First-principles data

We ran r2SCAN on HSE06 geometries on a fluorine–hafnium defect pair (FO–HfAl) in sapphire (alumina) (charge +1, spin 1/2, about C1 symmetry, nucleus: O with 4 Al at 1.83 to 2.01 Å, 3.48 Å from the atom with the most spin) (remark: in a test radical the isotropic part was over 25% off the all-electron value) and found that its Fermi contact hyperfine coupling a_iso of ¹⁷O is -19.9 MHz and its A_dip(¹⁷O) (A∥ = A_iso + 2A_dip) is -1.97 MHz.